optB88-vdW//PBE0-D3(BJ) gives the gas-phase reaction Ir(acac)(CO)2 → Ir(acac)(CO) + CO (acac: acetylacetonate) (remark: not checked against measurements) a Δ_rH(298 K) of 289.0 kJ mol⁻¹.
ωB97M-V//ωB97X-D3(BJ) gives the gas-phase reaction Al(CH3CH(CH3)O)(CH3)2 + Si(NH2)4 → Al(NHSi(NH2)3)(CH3CH(CH3)O)(CH3) + CH4 (second reactant: a molecular model of an amino group; surface modeled: silicon nitride) (remark: not checked against measurements; the new group bends back onto the metal, which a surface may not allow) a Δ_rH(298 K) of -156.5 kJ mol⁻¹, a Gibbs free energy of reaction at 100 °C and 1 bar of -132.7 kJ mol⁻¹, a Gibbs free energy of reaction at 200 °C and 1 bar of -126.1 kJ mol⁻¹, a Gibbs free energy of reaction at 300 °C and 1 bar of -119.2 kJ mol⁻¹ and a Gibbs free energy of reaction at 400 °C and 1 bar of -112.3 kJ mol⁻¹.
r2SCAN-D4//PBE0-D3(BJ) gives the gas-phase reaction Cu(hfac)2 + H2 → CuH(hfac) + Hhfac (hfac: hexafluoroacetylacetonato) (remark: not checked against measurements) a ΔH_rxn at 298 K of 161.3 kJ mol⁻¹.
ωB97M(2)//PBE0-D3(BJ) predicts that the gas-phase reaction SiH3(NiPr2) → SiH4 + iPrN=CMe2 (remark: not checked against measurements) has a ΔH_rxn at 298 K of 105.5 kJ mol⁻¹.
r2SCAN+rVV10//PBE0-D3(BJ) predicts that the gas-phase reaction Ru(C6H6)(tmm) → Ru(C6H6) + tmm (tmm: trimethylenemethane) (remark: not checked against measurements; a species has a lower, rearranged form) has a Δ_rH(298 K) of 474.1 kJ mol⁻¹.
r2SCAN-D4//ωB97X-D3(BJ) gives the gas-phase protolysis Ru(EtCp)(dmpd) + HCOOH → Ru(EtCp)(HCOO) + Hdmpd (Hdmpd: 2,4-dimethyl-1,3-pentadiene, dmpd: 2,4-dimethylpentadienyl) (remark: the same calculation in ωB97M-V missed its lab check on transition metals' reaction enthalpies) a Δ_rH(298 K) of 113.3 kJ mol⁻¹.
r2SCAN-D4//ωB97X-D3(BJ) predicts that the gas-phase reaction Si(CH3)3(OCH3) + Si(OH)(OSiH3)3 → Si(OH)(CH3)3 + Si(OCH3)(OSiH3)3 (second reactant: a molecular model of a lone silanol; surface modeled: silica) (remark: not checked against measurements) has a Δ_rH(298 K) of -1.2 kJ mol⁻¹.
PW6B95-D3(BJ)//ωB97X-D3(BJ) (ωB97X-V for some structures) gives the gas-phase reaction of Ru(C6H6) with NH3 giving the oxidative-addition product RuH(C6H6)(NH2) (remark: the same calculation in ωB97M-V missed its lab check on transition metals' reaction enthalpies) a Δ_rH(298 K) of -151.3 kJ mol⁻¹.